Computed values

| Crystal | Case | Method | Remark | Activation barrier for a jump into an adjacent vacant Hf site [eV] |
|---|---|---|---|---|
| Zn atom occupying an Hf site in amorphous Hf41Si11N48 | averaged over sites | DFT (r2SCAN) | not checked against measurements; a learned potential made the glass; only 2 sites gave a value; sites were chosen for an easy hop of the host's atom | 0.23 |